Computed values

Crystal; Space group; System; Method; Remark; Result
W(110) + 7.1 Cl/nm² (adsorbed on the bare surface); -; reaction Cl(g) → Cl(surface), 0.85 nm² cell; r²SCAN+rVV10; this method missed its lab check; mean reaction energy (from zero up to this coverage) -4.24 eV
F-substituted H:Si(100)-(2×1) (1.7 F/nm² replacing H, originally one H per dimer atom); -; recoil ejection of SiF from the surface, kick along the outward normal to the group SiF as a whole, which has 3 Si-Si bonds to the surface and whose Si lies 1.51 Å below the highest atom, 1.18 nm² cell at 0 K, one trajectory after a recoil of 8.683 eV; r²SCAN molecular dynamics; -; "gain in potential energy (at 101.8 fs) 6.73 eV; gain in potential energy (at 128.8 fs) 6.87 eV"
rutile SnO2; P42/mnm; C on O's site, charge +2, atom: Sn with 3 O at 2.02 to 2.32 Å and 1 C at 2.10 Å, 1.2 Å from the defect; r²SCAN ΔSCF; such values missed their lab check, which had only other elements; "core-level Sn 3d binding-energy shift (relative to the perfect crystal) 0.24 eV; initial-state part of the Sn 3d shift (relative to the perfect crystal) 0.81 eV; final-state (screening) part of the Sn 3d shift (relative to the perfect crystal) -0.57 eV"
a-In–Ga–Zn–O with cation ratio In:Ga:Zn = 2:2:1; -; "O atom (of a hydroxyl; neighbours Ga at 2.01 Å (which has 5 O), In at 2.21 Å (7 O), In at 2.46 Å (6 O); H at 0.971 Å; 0.97 Å from the defect) at interstitial H (charge -1; as a hydroxyl; nearest metals Ga at 2.7 Å, Zn at 2.7 Å, In at 2.9 Å, In at 2.9 Å and In at 3.1 Å)"; HSE06 on r²SCAN geometries; "such values missed their lab check; a learned potential made the glass; metals trap two of the electrons, and in HSE06 such forms are almost never as stable as charge +1"; "quadrupole coupling C_Q of ¹⁷O -6.85 MHz; field-gradient asymmetry η 0.55"
fluorinated α-Al2O3(0001) with 10.2 F/nm²; -; ligand transfer F* + AlCl(CH3)2 → CH3* + AlFCl(CH3), which hands CH3 to a top Al atom (originally bonded to 2 O and 2 F), 1.37 nm² cell; transition-state theory on ωB97M-V//r²SCAN+rVV10; "r2SCAN+rVV10 missed its lab check on barriers; a higher saddle may lie on the way; the products lie above the transition state; the starting site has a lower form"; "log10 of the rate constant of crossing the barrier in s⁻¹ (from the adsorbed state, 150 °C) 4.0; log10 of the rate constant of crossing the barrier in s⁻¹ (from the adsorbed state, 250 °C) 5.6; log10 of the rate constant of crossing the barrier in s⁻¹ (from the adsorbed state, 350 °C) 6.7"
perovskite CaTiO3 with 1 Ti for Ca and 1 Ca vacancy in 8 formula units; -; lowest arrangement found, stress-free, space group Pmm2; r²SCAN+rVV10; not checked against measurements; theoretical band gap 2.7 eV
one Ag atom on defect-free freestanding single-layer InSe; -; -; HSE06+rVV10 on r²SCAN+rVV10 geometries; not checked against measurements; barrier to pass through the sheet from where it lands 0.88 eV
gas-phase reaction BiCl3 → BiCl2 + Cl; -; -; ωB97M(2)//PBE0-D3(BJ); not checked against measurements; bond dissociation enthalpy at 298 K 296.7 kJ/mol
H-free amorphous silicon oxycarbide with 9 at.% C (Si42C10O64 model); -; reaction Si-C + H2O → Si-OH + H-C of one molecule with one Si-C bond, at one 1.98 Å bond picked for a low product, with the attacked Si bonded to 3 O and 1 C, and the leaving C to 4 Si at angles of 108°, 108° and 120° to the bond; PBE0-D3(BJ) on r²SCAN+rVV10 geometries; "the glass is a bond-switching model; the highest of 3 saddles; a higher saddle may lie on the way"; theoretical gap of the cell at Γ (at the transition state) 5.64 eV
reaction Ru(CH2CHCHCH2)(PhEt)* → Ru(CH2CHCHCH)(PhEt)* + H* on Ru(0001); -; PhEt: ethylbenzene; optB88-vdW//rev-vdW-DF2; this method puts whole depositions too far uphill; reaction energy (each species adsorbed separately) -0.86 eV
the gas-phase dissociative ionization e⁻ + Ru(allyl)Br(CO) → Ru(allyl)(CO) + Br⁺ + 2 e⁻; -; -; ωB97M-V//ωB97X-D3(BJ); not checked against measurements; thermochemical threshold energy at 0 K 15.00 eV
isolated system of one neutral cesium atom and one neutral hafnium atom; -; lowest electronic state found, head-on collision, by centre-of-mass energy; scalar-relativistic MP2; "not checked against measurements; lacks spin-orbit coupling, which matters here; less sure, as one determinant describes the pair poorly"; distance of closest approach (at 3 eV) 2.240 Å